| formula | system | method | remark | back-bond strength as mean ICOHP before modification, O–Zn bonds that stay intact at surface O bonding to 1 added H [eV] | ⟨ICOHP⟩ of intact O–Zn backbonds, after modification, surface O with 1 added H [eV] |
|---|---|---|---|---|---|
| hydroxylated wurtzite ZnO(0001) carrying 5.6 μ-OH per nm², after 5.5 HF per nm² were adsorbed | 1.08 nm² surface cell | r2SCAN+rVV10 | a rebuilt layer, which a real surface needn't reach; from a provisional projection; the polar slab has an unscreened field | -1.35 | -1.89 |